HSE run on Zr5In3 [Cmmm] finished: computed energy gap = 0.00 eV
GGA-PBEsol run on LiBSiS4 [I-4] finished: computed energy gap = 2.90 eV
GGA-PBEsol run on Ti3NbN4 [I4/mmm] finished: computed energy gap = 0.00 eV
GW (G₀W₀@PBEsol) run on Hf2MgCaO6 [Imm2] finished: computed energy gap = 5.56 eV
rev-vdW-DF2 run on Ge5C3 [R3m] finished: computed energy gap = 0.00 eV
DD-PBE0 run on half-Heusler HfPtGe [F-43m], +1.2% uniaxial strain along [001] finished: computed energy gap = 1.36 eV
mTASK run on InGaOs [I4mm] finished: computed energy gap = 0.00 eV
HSE run on ceria (CeO2) [Fm-3m], uniaxial strain ∥ [001]: -1.5% finished: computed energy gap = 3.51 eV; vs measured: unstrained CeO2 (Fm-3m): band gap = 3.2 eV (bulk)